ordered Sc0.25In0.25Al0.5N(010) (C2/m), 6.1 Å film by GGA-PBEsol → ionization energy 4.3 eV
PtSSe (P-3m1), 2D slab, 4 layers by DFT-LDA → ionization energy 4.7 eV
cerium dioxide, slab cut parallel to the (111) plane, about 9 Å thick by MS0 → ionization energy 6.5 eV
Mg2Cd3Se2Te3 (Imm2), (010) surface, 6.7 Å film by r2SCAN+rVV10 → ionization energy 5.7 eV
GeRhTe3 (R-3), 2D slab, 1 layer by DFT-LDA → ionization energy 5.1 eV
PbAg2Br4(110) (C2/m), 12.7 Å film by DFT-LDA → ionization energy 6.5 eV
ZnNaKSe2(001) (C2/c), 8.1 Å film by HSE → ionization energy 5.2 eV
Cs6AlSb3 (P21/m), (010) surface, 6.4 Å film by GGA-PBEsol → ionization energy 1.8 eV
SrMoO4 (Cmcm), (100) surface, 11.4 Å film by GGA-PBEsol → ionization energy 7.4 eV
Zn2GeTe4(101) (I-42m), 5.3 Å film by WC → ionization energy 5.2 eV
AgRbH2Br4(010) (I222), 4.0 Å film by r²SCAN → ionization energy 6.2 eV
Hg2CdSe3(010) (Cc), 6.5 Å film by HSE → ionization energy 5.8 eV
V2Al2O7(001) (C2/c), 9.7 Å film by MGGAC → ionization energy 6.0 eV
copper(I) oxide(100) (P43212), 3.7 Å film by HISS (remark: doubtful: a label or description may not fit the structure that was computed) → ionization energy 6.5 eV; vs lab value: Cu2O (Pn-3m): ionisation energy = 5.15 eV (photoemission threshold)
Sc2SiS(11-20) (R-3m), 3.7 Å film by DFT-LDA → ionization energy 4.4 eV
Te2As2S (R-3m), 2D slab, 3 layers by MS-PBEl → ionization energy 4.7 eV